DFT results

## CH2C(C)O* → CHC(C)O* + H* on Rh(211)
harmonic transition-state theory on r2SCAN+rVV10//rev-vdW-DF2 results
remark: the same calculation in rev-vdW-DF2 missed its lab check on barriers; the slab's lower magnetic state isn't used
log10 k_f(200 °C) in s⁻¹: 6.3
log10 k_f(300 °C) in s⁻¹: 7.6
log10 k_f(400 °C) in s⁻¹: 8.6
common logarithm of the rate constant of the back reaction in s⁻¹ per site, at 300 °C and unit coverages: 6.6

## clean C54-TiSi2(001), C atom (in C3H9Pt; bonded to 3 H and Pt) of reacted Pt(MeCp)Me3 (split into C3H9Pt (on Si and Ti) and C6H7 (on Ti)), coverage 0.64 per nm²
r2SCAN+rVV10 results
remark: the thin slab distorts; the surface is metastable, as it has a lower form; other products may be lower
C–H bond length: 1.09 Å
C–Pt bond length: 2.13 Å
height z (z = 0 at the top heavy atom of the adsorbate-free surface): 3.5 Å

## TiN (#225), I trapped at a vacancy of Ti, I next to 6 N and 4 Ti
r²SCAN results
Bader charge on I: 0.26 e
I Bader volume: 17.2 Å^3

## diamond cubic Si, Au interstitial defect (Au_i), net spin 1 μB at charge 0 and 0 μB at charge -1, in a metastable form at charge -1
DD-r2SCAN results
remark: one charge is never the lowest (negative U)
configuration coordinate displacement ΔQ for the 0/-1 transition: 0.24 amu^½ Å
ΔR_max between charge states 0 and -1: 0.01 Å

## step c-[C(CH2CH3)CH2CH2CH2CH2](ad) → c-[C(CH2CH3)CH2CH2CH2CH](ad) + H(ad) on the Si-terminated (011) facet of IrSi (b < a < c)
RPBE//rev-vdW-DF2 results
remark: not checked against measurements
reaction energy relative to isolated adsorbed species, without coadsorbate interactions: 0.38 eV

## Pt(111) with adsorbed HfCl4 and no other surface species or termination layer, coverage 0.94 per nm², intact
r2SCAN+rVV10 results
E_def,surf: 0.21 eV
adsorbate distortion energy: 2.52 eV
adsorbate-surface interaction energy E_int at the adsorbed geometry: -4.74 eV
nonlocal correlation contribution to the adsorption energy (dispersion): -0.80 eV
change in vibrational zero-point energy (ZPE) due to adsorption: 0.02 eV
maximum harmonic frequency of the adsorbate: 367 cm^-1

## Rh atom inserted into amorphous Si3N4, charge +3, Fermi level at mid-gap, mean over cells' lowest sites
r2SCAN+rVV10 on r2SCAN geometries results
remark: not checked against measurements; a learned potential made the glass; charge or spin leaves the guest in some cells; the guest binds to a flaw of the glass in some cells
formation energy in the Rh-rich limit (bulk Rh reference): 5.44 eV
E_sol (ref. free Rh atom): -0.35 eV

## reaction SiH(NH2)2(NHSiH3) + H2O → SiH3(NH2) + SiH(OH)(NH2)2 in aqueous solution, undissociated molecules at 1 mol/L in pure water, no explicit solvent
DLPNO-CCSD(T)/CBS//B3LYP-D4 plus ωB97M-V/SMD solvation results
remark: checked against only a few measurements
reaction free energy at 25 °C: -38.9 kJ/mol

## Mo (#229), free-standing 1.26 nm diameter [100] nanowire, 25 atoms per repeat
r²SCAN results
remark: this method missed its lab check on elements' work functions
electron work function: 4.18 eV

## gaseous TaEtCl3, name: trichloro(ethyl)tantalum
ωB97X-D3(BJ) results
zero-point energy E_ZP: 1.844 eV

## zirconium-doped β-Ga2O3 (C2/m) at a doping level of 6.3×10²⁰ cm⁻³ (1.67% of the gallium sites), periodic array of neutral dopants, site beside 6 O, at the undoped r2SCAN lattice, no spin-orbit coupling
LAK on r2SCAN geometries results
remark: not checked against measurements
E_F − E_C: 0.804 eV

## (0001)-oriented LaF3 surface, reaction LaH* + F* + SiH4(g) → LaH2* + SiH3F(g) at a top La atom (originally bonded to 9 F), 1.33 nm² cell
HSE06-D3(BJ)//r2SCAN+rVV10 results
remark: not checked against measurements
reaction energy of ligand uptake: 1.23 eV

## monoclinic Ga2O3, Se-on-O substitution (Se_O), threefold (two octahedral Ga neighbors) O site, neutral, 1e20 defects/cm³
PBEsol (partly with r2SCAN force constants) + T-matrix and Boltzmann transport results
remark: the same calculation in r2SCAN missed its lab check; the longest shear waves are probably too slow
average defect scattering rate of 1 THz phonons from the force-constant difference alone: 0.15 ns⁻¹

## InGaZnO4 in a low-density amorphous state at 5.53 g/cm³, O atom (neighbours In at 2.04 Å (which has 5 O), In at 2.10 Å (5 O), In at 2.11 Å (6 O)), defect-free, quenched sample 2, 1 eV broadening, energy scale calibrated to ZnO's measured peak
r2SCAN with a full core hole results
remark: such values missed their lab check; a learned potential made the glass
O K-edge absorption onset at a cross section of 0.25 Mb: 531.45 eV
E_centroid (O K-edge XAS, 528–548 eV): 538.24 eV
location of the 1st of 3 maxima in the O K-edge absorption cross-section: 533.2 eV
O K-edge XAS peak position (peak 2 of 3): 536.3 eV
O K-edge absorption peak energy (3rd of 3 peaks): 539.6 eV

## MoSi2 (#139), free-standing 1.19 nm thick (101) film, 12 atomic layers, both faces Si-terminated and cut 0.99 Å above the next Mo layer
PBEsol on rescaled r2SCAN geometries results
density of states at the Fermi level: 0.448 states/(eV atom)

## amorphous SiO2 with 4.1 OH groups/nm², Si atom (in C5H15N2Si; bonded to 2 N and C, and to O of the surface) of the adsorbed product of the step O-H* + SiMe2(NMe2)2 → O-SiMe(NMe2)2* + CH4, coverage 0.69 per nm²
HSE06 ΔSCF on r2SCAN+rVV10 geometries results
remark: its lab check passed, but had no case like this; one small patch, and a learned potential made the glass; the surface is metastable, as it has a lower form; the product may have lower forms
binding energy E_b of the silicon 2p3/2 level with respect to the vacuum level of the surface without adsorbates (calibrated to one measured line): 107.09 eV
Si 2p3/2 CLS relative to the substrate component: -1.82 eV

## the gas-phase dissociative ionization e⁻ + ZnCl2(NH3) → ZnCl2⁺ + NH3 + 2 e⁻
PBE0-D3(BJ)//ωB97X-D3(BJ) results
remark: not checked against measurements
E_th (thermochemical, 0 K): 12.30 eV

## CF3C(O)CC(CF3)O/Cu(111) adsorption system
optB88-vdW//rev-vdW-DF2 results
remark: the same calculation in rev-vdW-DF2 missed its lab check
formation energy relative to H2O(g), CH4(g), HF(g) and H2(g): 9.56 eV

## pristine Ru(0001), reaction SiMe2Cl2 → SiC2H6* + Cl* + Cl* (in which further bonds part too; SiMe2Cl2 = dichlorodimethylsilane), 1.01 nm² cell, gas at 10 Pa
transition-state theory on optB88-vdW//r2SCAN+rVV10 results
remark: r2SCAN+rVV10 missed its lab check on sticking probabilities; with estimated vibrations
log10(k/s⁻¹) from the adsorbed state at 250 °C: 7.3

## gas-phase reaction Sc(Me-amd)Cp2 → Sc(CH3NC(CH2)NCH3)Cp + CpH, Me-amd: N,N'-dimethylacetamidinate
optB88-vdW//PBE0-D3(BJ) results
remark: not checked against measurements
enthalpy of reaction at 298 K: 287.4 kJ/mol

## Lu4PdGa12 (#229), r2SCAN structure
HSE results
ρλ at constant λ: 29.5 ×10⁻¹⁶ Ω m²

## m-Hf0.5Zr0.5O2 (-101) slab in vacuum (P21/c, 8 cation layers), Hf and Zr in alternate planes, at -3% biaxial strain, bare
r2SCAN on r2SCAN+rVV10 geometries results
remark: not checked against measurements
γ_surf (mean of both faces, relative to the equally strained crystal): 1.5 J m⁻²
energy above the unstrained bulk P21/c phase: 447.1 meV per cation
bulk energy difference ΔE (equally strained parent crystal minus unstrained monoclinic P21/c): 71.8 meV per cation
magnitude of the vacuum-level offset between the two faces: 0.00 eV

## hexagonal GaN, Pb-on-Ga substitution (Pb_Ga), charge +1
HSE results
remark: from a small supercell, whose images affect the defect strongly
smallest eigenvalue of the on-site force-constant matrix of Pb: 22.3 eV/Å²
intermediate principal on-site spring constant k_mid of lead: 23.7 eV/Å²
on-site IFC of Pb (stiffest axis): 23.7 eV/Å²

## SrCu4As2 (#166), r2SCAN structure
r2SCAN + Boltzmann transport with a constant mean free path results
remark: this method missed its lab check
Hall carrier density at 295 K from the absolute value of the average Hall coefficient: 1.11 ×10²² cm⁻³
Hall mobility per nm of mean free path at 295 K: 1.74 cm² V⁻¹ s⁻¹

## monoclinic HfO2 (#14), Ni interstitial defect (Ni_i), charge +1, spin 1/2, about Ci symmetry, nucleus: Ni with 4 O at 1.98 to 1.99 Å and 2 Hf at 2.47 to 2.48 Å, part of the defect and with the most spin
HSE results
∫(ρ↑ − ρ↓) dV over the atom's Voronoi cell: 0.902 electrons
local s-channel spin population (PAW-sphere projection): 0.001 electrons
N_p↑ − N_p↓ in the atom's PAW sphere: -0.001 electrons
integrated d spin density inside the atomic PAW sphere: 0.921 electrons

## (21-33) twin boundary in WC-type WC
PBEsol + Landauer transport results
remark: the same calculation in r2SCAN missed its lab check on pure metals' clean boundaries
resistance-area product: 5.25 fΩ m²
average electron reflection coefficient: 61.3 %
area-normalized Landauer conductance: 0.1168 ×10¹⁵ S/m²

## glassy Si2N2O, reaction Si-O + HBr → Si-Br + H-O of one molecule with one Si-O bond, at one 1.62 Å bond picked for a low transition state, with the attacked Si bonded to 2 O and 2 N, and the leaving O to 2 Si at an angle of 120° to the bond
r2SCAN+rVV10 results
remark: a learned potential made the glass; rough, as the saddle's unstable mode wasn't resolved; the attacked bond doesn't fully break; a higher saddle may lie on the way
ZPE(TS) − ZPE(free gas) − ZPE(empty glass): 0.08 eV

## a-Ga-Zn-O (cation ratio Ga:Zn = 2:1), O atom (bonded to 2 Ga and 1 Zn; 2.53 Å from the defect) at interstitial H (charge +1; as a hydroxyl; nearest metals Ga at 2.4 Å, Zn at 2.5 Å, Zn at 2.5 Å, Ga at 2.7 Å and Ga at 2.8 Å)
HSE06 on r2SCAN geometries results
remark: such values missed their lab check; a learned potential made the glass
¹⁷O quadrupolar coupling constant C_Q: 5.99 MHz

## surface reaction Ti(CH3)Cl3* + AlCl2* → Ti(CH3)Cl2* + AlCl3* on the Al-terminated γ-TiAl(110) surface
harmonic transition-state theory on r2SCAN+rVV10//rev-vdW-DF2 results
remark: the same calculation in rev-vdW-DF2 missed its lab check on barriers; the energy of spin polarization is rev-vdW-DF2's; the slab's lower magnetic state isn't used
common logarithm of the rate constant of the back reaction in s⁻¹ per site, at 300 °C and unit coverages: 11.8

## coherent epitaxial Nb film on W(110)
r2SCAN+rVV10 results
remark: this method missed its lab check on wetting
layer 1 addition energy per atom, relative to the equilibrium bulk metal (negative: wets): -0.64 eV
energy cost per atom of growing monolayer 2 from strain-free bulk metal: -0.08 eV
energy cost per atom of growing monolayer 3 from strain-free bulk metal: 0.05 eV
surface energy change Δγ at 1 ML, with the film metal referenced to its bulk: -1.46 J m⁻²
binding energy per atom of the first monolayer relative to free atoms (positive = bound): 7.40 eV
overlayer-to-subsurface energy difference per atom, E_sub − E_surf, for the first ML capped by one substrate layer: 0.45 eV

## gas-phase ion-pair formation e⁻ + GaMe2(OMe) → GaMe(OMe)⁺ + CH3⁻ + e⁻
r2SCAN-D4//ωB97X-D3(BJ) results
remark: not checked against measurements
E_th (thermochemical, 0 K): 9.74 eV

## amorphous indium gallium zinc oxide with an atomic ratio of In:Ga:Zn = 10:1:1, O atom (neighbours In at 2.17 Å (which has 4 O), In at 2.18 Å (6 O), In at 2.21 Å (6 O), In at 2.39 Å (6 O); 3.0 Å from the defect) at an O vacancy (charge +1; the missing O was bonded to 3 In; nearest metals In at 2.0 Å, In at 2.2 Å, In at 2.3 Å, In at 3.1 Å and In at 3.6 Å)
HSE06 on r2SCAN geometries results
remark: not checked against measurements; a learned potential made the glass; it may ionize in a larger cell; this form is never the stable one in HSE06
A_iso(¹⁷O): -52.7 MHz
principal ¹⁷O HFCC (smallest in magnitude): -44.7 MHz
¹⁷O hyperfine principal value (intermediate in magnitude): -45.0 MHz
¹⁷O hyperfine tensor eigenvalue of greatest magnitude: -68.3 MHz